Calculated properties

Formula & Symmetry & System & Method & Remark & Result \\
\hline
cubic Y2O3 & Ia-3 & vacancy of Y, in its lowest form at each charge & r2SCAN & its two charges lie on unlike sites or axes; not checked against measurements & transition level ε(0/3−) measured from the VBM 0.98 eV; dε(0/-3)/dP, referenced to the VBM 19 meV/GPa; rate of change with pressure of E_C − E_T for the (0/-3) level 8 meV/GPa \\
ferroelectric o-phase (Pca21) Hf0.5Zr0.5O2 (001) layer between two grounded W (110) contacts & - & 8 cation planes thick, ordered alloy, bcc W strained to fit the film, abrupt single-domain model, polarization counted from cubic fluorite, with La in place of all the outermost cations and 1/2 O removed for each outermost cation at its top interface & r²SCAN+rVV10 & not checked against measurements; such voltages were far off in lab checks, mostly with the wrong sign & built-in bias from the top-minus-bottom electron barrier difference at zero electric displacement 0.20 V \\
wurtzite Al0.75Sc0.25N with Mg on 8.33% of the cation sites and Ti on 8.33% of the cation sites & - & stress-free, one quasi-random Al28Sc12Ti4Mg4N48 cell & HSE06 & the same calculation in r2SCAN+rVV10 missed its lab check & in-plane optical dielectric constant (perpendicular to c) 4.87; ε_∞ parallel to c 5.16 \\
gaseous As(OH)⁺ & - & doublet, cation of: hydroxoarsenic & ωB97X-D3(BJ) & - & Hirshfeld partial charge on arsenic 0.88 e; Hirshfeld charge on the OH ligand 0.12 e; Hirshfeld atomic spin population of arsenic 0.91; spin population (Hirshfeld) of the hydroxido ligand 0.09 \\
Ir(111), with a quarter layer of O in fcc hollows (2×2) & - & Al atom (bonded to 2 C and Cl, and to O of the surface) of intact adsorbed AlMe2Cl, coverage 0.98 per nm² & PBEsol ΔSCF on r²SCAN+rVV10 geometries & its lab check passed, but had no case like this; its calibration, in a metal, may not carry over; at best metastable, as a reacted form is lower & Al 2p3/2 core-level binding energy (CLBE, Fermi-level reference, aligned to one measured peak) 72.52 eV \\
amorphous mixed oxide of indium, gallium and zinc in the atomic proportions 4:1:1 & - & Zn atom (neighbours O at 1.98, 1.99 and 2.01 Å; H at 1.61 Å; nearest metal In at 2.77 Å; 1.61 Å from the defect) at interstitial H (charge -1; as H on metal; nearest metals Zn at 1.6 Å, In at 1.8 Å, In at 3.0 Å, Ga at 3.2 Å and In at 3.2 Å) & r2SCAN & such values missed their lab check; a learned potential made the glass; usually not the lowest form at this charge & electric quadrupole interaction constant C_Q(⁶⁷Zn) 19.7 MHz; asymmetry parameter of the nuclear quadrupole interaction 0.34 \\
the reaction Mo(NH2)Cl3* + H* → Mo(NH2)Cl2* + HCl* on Mo/N-terminated β-Mo2N(001) & - & - & RPBE//rev-vdW-DF2 & the program warned about an electronic state; only an estimate, as no saddle converged & activation energy relative to the separately adsorbed reactants 2.64 eV \\
ZnInGaO4 & R3m & Y on Ga's site, ordered model, neutral & r2SCAN & - & off-centre shift of yttrium relative to the lattice site 0.05 Å \\
two-atom system of uncharged F and Os in free space & - & ΔE = E_pair − ΣE_atom, lowest electronic state identified & scalar-relativistic LDA & not checked against measurements; lacks spin-orbit coupling, which matters here & V(r = 0.8 Å) 165.7 eV; V(r = 0.9 Å) 95.33 eV; V(r = 1 Å) 54.53 eV; V(r = 1.1 Å) 29.78 eV; V(r = 1.2 Å) 14.60 eV; V(r = 1.3 Å) 5.504 eV \\
wz-AlN:Mg,Ti with 25% Mg and 25% Ti as percentages of all cation sites & - & zero stress, single Al24Mg12Ti12N48 SQS, homogeneous polarization switching via the nonpolar h-BN-like phase & r²SCAN+rVV10 & - & average anion displacement during polarization switching, measured against the cations 1.076 Å; effective charge of an anion over its travel -3.02 e \\
InHCl2···SiH3SiH2Cl product complex formed by gas-phase ligand exchange between InCl3 and Si2H6 & - & 2S+1 = 1 & PBE0-D3(BJ)//ωB97X-D3(BJ) & not checked against measurements & enthalpy relative to the separated reactants at 298 K -39.2 kJ/mol \\
P-4m2 Si3Ge doped with 1.5×10²¹ cm⁻³ In (12.5% of the Ge sites) & - & ordered alloy supercell, periodic charge-neutral doping, pristine r2SCAN lattice constants, SOC not included & HSE06 on r²SCAN geometries & not checked against measurements & ΔE_VBM (doped minus undoped, host cores aligned) 0.301 eV; spectral weight P_Km(k) of the valence band edge state 86 %; In-projected weight of the valence-band edge 9.8 %; energy shift of the bottom of the conduction band on doping, with the cores of the host atoms lined up 0.091 eV; unfolded weight at the conduction band edge E_c 96 %; proportion of the CBM wavefunction residing on In 5.7 % \\